Calculated properties

Cu3KTe2 (P63/mmc, no. 194)
functional: r²SCAN
density: 4.36 g/cm³
energy above competing phases: 119 meV/atom
cohesive energy: 3.15 eV/atom

FeGe2KO6 (Fdd2, no. 43)
functional: r²SCAN+U
net magnetic moment: 0.00 μB per atom

Ca3PbN (Pm-3m)
functional: GGA-PBE
formation energy: -0.76 eV per atom

Hf4Nb2O13 (Ima2, no. 46)
functional: r²SCANh
net magnetic moment: 0.00 μB per atom

BiSeBr (Pnma)
functional: HSE06+D3
formation energy: -0.60 eV per atom

Na2S5Si2 (Cmcm, no. 63), gap: HSE06, wavelength: 589, thickness: 500
functional: r²SCAN with independent particles and HSE06's gap
spread of the onset of absorption between polarisations: 0.28 eV
absorption coefficient at 589 nm: 0.00 per μm
electronic permittivity by independent particles: 4.15
Abbe number: 23.2

GaInSe2 (R3m, no. 160)
functional: a fit to the RPA's screening (on r²SCAN's bands)
inverse range of the screening: 1.18 Å⁻¹

Hf5Ir3 (P63/mcm, no. 193)
functional: GGA-PBE
formation energy: -0.77 eV per atom

HgMoO4 (mercury(II) molybdate) (I-4, no. 82)
functional: r²SCAN
net magnetic moment: 0.00 μB per atom

AuCsHg (Pnma, no. 62)
functional: r²SCAN
formation energy: -0.33 eV per atom

AuBaBiO2 (Cmcm, no. 63)
functional: r²SCAN+rVV10
net magnetic moment: 0.00 μB per atom

Mg3Ni2Tb2 (Cmmm, no. 65)
functional: GGA-PBE
density: 5.52 g/cm³
energy above competing phases: 0 meV/atom
states at Fermi level: 0.69 per eV per atom